{"formula": "MoH2Cp2 adsorbed on Mo(110) precovered with 11.4 H per nm²", "case": "1.75 nm² cell", "xc": "RPBE//rev-vdW-DF2", "remark": "the same calculation in rev-vdW-DF2 missed its lab check on clean surfaces; an adsorbate's ring lies on the surface, and has nearly left its metal; an adsorbed state may be short-lived; it may split as it lands", "ΔΔE_ads vs. clean surface (positive = weaker binding) [eV]": 1.12}
{"formula": "Ni(iPr-amd)2 adsorbed on Al/Ni-terminated NiAl(110) precovered with 21.9 Ni per nm²", "case": "1.64 nm² cell, iPr-amd: N,N'-diisopropylacetamidinate", "xc": "r²SCAN+rVV10//rev-vdW-DF2", "remark": "the same calculation in rev-vdW-DF2 missed its lab check on clean surfaces; may include the slab's own magnetism; it binds differently on the clean surface", "ΔΔE_ads vs. clean surface (positive = weaker binding) [eV]": -2.83}
{"formula": "atomic H adsorbed on Si-terminated CoSi2(111) precovered with 1.3 iPr-amd per nm²", "case": "1.49 nm² cell, iPr-amd: N,N'-diisopropylacetamidinate", "xc": "RPBE//rev-vdW-DF2", "remark": "the same calculation in rev-vdW-DF2 missed its lab check on clean surfaces; the clean surface's cell may differ in width", "ΔΔE_ads vs. clean surface (positive = weaker binding) [eV]": 0.03}
{"formula": "Ru(acac)3 on Ru(0001) with 15.7 preadsorbed Zn atoms per nm²", "case": "1.59 nm² cell, acac: acetylacetonate", "xc": "optB88-vdW//rev-vdW-DF2", "remark": "the same calculation in rev-vdW-DF2 missed its lab check on clean surfaces; it binds differently on the clean surface", "ΔΔE_ads vs. clean surface (positive = weaker binding) [eV]": 2.31}
{"formula": "O adatom on the Ir(211) surface with an initial O areal density of 5.5 nm⁻²", "case": "periodic surface cell of 1.82 square nanometres", "xc": "rev-vdW-DF2", "remark": "this method missed its lab check on clean surfaces; the search may have missed a lower arrangement of the layer; the clean surface's cell may differ in width", "ΔΔE_ads vs. clean surface (positive = weaker binding) [eV]": 1.03}
{"formula": "SiH3SiH2 adsorbed on the Si-terminated (10-12) face of NbSi2 after preadsorption of 7.8 CH3O species per nm²", "case": "periodic surface cell of 1.53 square nanometres", "xc": "rev-vdW-DF2", "remark": "this method missed its lab check on clean surfaces; the surface itself rearranges; an adsorbed state may be short-lived; the clean surface was searched harder than the layer", "ΔΔE_ads vs. clean surface (positive = weaker binding) [eV]": 2.10}
{"formula": "Rh(acac)(CO)2 adsorbed on Rh(211) precovered with 7.9 NH per nm²", "case": "1.78 nm² cell, acac: acetylacetonate", "xc": "optB88-vdW//rev-vdW-DF2", "remark": "the same calculation in rev-vdW-DF2 missed its lab check on clean surfaces; an adsorbed state may be short-lived; it binds differently on the clean surface", "ΔΔE_ads vs. clean surface (positive = weaker binding) [eV]": 2.02}
{"formula": "SiH4 adsorbed on Ru/Si-terminated CsCl-type RuSi(110) precovered with 14.4 Si per nm²", "case": "0.97 nm² cell", "xc": "r²SCAN+rVV10//rev-vdW-DF2", "remark": "the same calculation in rev-vdW-DF2 missed its lab check on clean surfaces; an adsorbed state may be short-lived; it may split as it lands; it binds differently on the clean surface", "ΔΔE_ads vs. clean surface (positive = weaker binding) [eV]": 1.57}
{"formula": "SiH2Cl2 adsorbed on (112)-oriented, Si-terminated tetragonal WSi2 after prior adsorption of 18.5 W atoms/nm²", "case": "periodic surface cell of 1.24 square nanometres", "xc": "r²SCAN+rVV10//rev-vdW-DF2", "remark": "the same calculation in rev-vdW-DF2 missed its lab check on clean surfaces; the surface itself rearranges; an adsorbed state may be short-lived; it may split as it lands; the layer is metastable; it binds differently on the clean surface", "ΔΔE_ads vs. clean surface (positive = weaker binding) [eV]": -3.88}
{"formula": "SiH3SiH2 adsorbed on Si-terminated IrSi(011) (axes b < a < c) precovered with 2.5 CH2CHCH2 per nm²", "case": "periodic surface cell of 1.57 square nanometres", "xc": "rev-vdW-DF2", "remark": "this method missed its lab check on clean surfaces; an adsorbate has partly split", "ΔΔE_ads vs. clean surface (positive = weaker binding) [eV]": 0.41}
{"formula": "atomic I adsorbed on Co/Si-terminated CoSi(100) precovered with 1.9 (Cp) per nm²", "case": "1.56 nm² cell", "xc": "optB88-vdW//rev-vdW-DF2", "remark": "the same calculation in rev-vdW-DF2 missed its lab check on clean surfaces; the clean surface's cell may differ in width", "ΔΔE_ads vs. clean surface (positive = weaker binding) [eV]": -0.13}
{"formula": "AlH3(N(CH3)3) adsorbed on Al-terminated θ-CuAl2(001) precovered with 3.3 (Cp) per nm²", "case": "periodic surface cell of 1.83 square nanometres", "xc": "RPBE//rev-vdW-DF2", "remark": "the same calculation in rev-vdW-DF2 missed its lab check on clean surfaces; the surface itself rearranges; an adsorbed state may be short-lived; the search may have missed a lower arrangement of the layer; the clean surface's cell may differ in width", "ΔΔE_ads vs. clean surface (positive = weaker binding) [eV]": 1.29}
{"formula": "Al(CH3)2Cl adsorbed on the Al-terminated (100) face of RuAl after preadsorption of 11.2 CO species per nm²", "case": "periodic surface cell of 1.07 square nanometres", "xc": "r²SCAN+rVV10//rev-vdW-DF2", "remark": "the same calculation in rev-vdW-DF2 missed its lab check on clean surfaces; it binds differently on the clean surface", "ΔΔE_ads vs. clean surface (positive = weaker binding) [eV]": 1.61}
{"formula": "SiH2I adsorbed on Si-terminated Mo3Si(110) precovered with 8.9 Cl per nm²", "case": "1.35 nm² cell", "xc": "rev-vdW-DF2", "remark": "this method missed its lab check on clean surfaces; the layer rearranges into a higher form than its reference, and a lower one may exist; an adsorbed state may be short-lived", "ΔΔE_ads vs. clean surface (positive = weaker binding) [eV]": 1.75}
{"formula": "SiHI2 adsorbed on (112)-oriented, Si-terminated tetragonal MoSi2 after prior adsorption of 5.6 I atoms/nm²", "case": "periodic surface cell of 1.24 square nanometres", "xc": "optB88-vdW//rev-vdW-DF2", "remark": "the same calculation in rev-vdW-DF2 missed its lab check on clean surfaces; the surface itself rearranges; the layer rearranges into a higher form than its reference, and a lower one may exist; an adsorbed state may be short-lived; the search may have missed a lower arrangement of the layer", "ΔΔE_ads vs. clean surface (positive = weaker binding) [eV]": 1.25}
{"formula": "Co(NO) adsorbed on Al/Co-terminated CoAl(110) precovered with 11.0 O per nm²", "case": "0.91 nm² cell", "xc": "RPBE//rev-vdW-DF2", "remark": "the same calculation in rev-vdW-DF2 missed its lab check on clean surfaces; may include the slab's own magnetism; it binds differently on the clean surface", "ΔΔE_ads vs. clean surface (positive = weaker binding) [eV]": 0.24}